Calculated properties

We ran HSE06 on r2SCAN geometries on a Zn atom (bonded to 5 O; 2.81 Å from the defect) at an O vacancy holding two H (charge 0; as two H on metals; the missing O was bonded to 3 In and 1 Zn; nearest metals Zn at 1.9 Å, In at 2.2 Å, In at 2.2 Å, In at 2.3 Å and Zn at 3.0 Å) in InGaZnO4 in the amorphous phase (remark: such values missed their lab check; a learned potential made the glass) and found that its ⁶⁷Zn C_Q is 23.7 MHz.